Calculated properties

According to r²SCAN on r²SCAN+rVV10 cells, am-ZrO2 (remark: a learned potential made the glass) has a static dielectric constant of 21.48 and an electronic dielectric constant of 4.61.
At the r²SCAN on r²SCAN+rVV10 cells level, amorphous SiO2 of ordinary density, built by bond switching (remark: the glass is a bond-switching model) shows a static dielectric constant of 3.81 and an electronic dielectric constant of 2.13.
At the r²SCAN on r²SCAN+rVV10 cells level, am-TeO2 (remark: a learned potential made the glass) shows a static dielectric constant of 24.56 and an electronic dielectric constant of 4.49.